HSE06 gives a Vac$_{N}$ center in C$_2$H$_4$CdN$_8$O$_2$ [P-1] (2i position, fractional coordinates 0.24, 0.89, 1.0) an ε(1+/0) − E$_v$ of 0.90 eV, an E$_c$ − ε(1+/0) of 3.95 eV, an ε(0/1−) − E$_v$ of 3.14 eV and an E$_c$ − ε(0/1−) of 1.70 eV.
r2SCAN gives the (0001) surface of BaY2S3 [P-3m1] (ending in half a plane of Ba over S) a specific surface energy of 0.84 J/m^2.
r²SCAN+rVV10 gives La$_2$CoC [Immm] a minimum Co–C interatomic distance of 1.81 angstrom and a minimum La–C interatomic distance of 2.59 angstrom.
r2SCAN predicts that the (21-34) tricalcium tungstate surface [R-3] (top layer Ca, then CaO$_3$) has a specific surface energy of 1.05 J/m^2.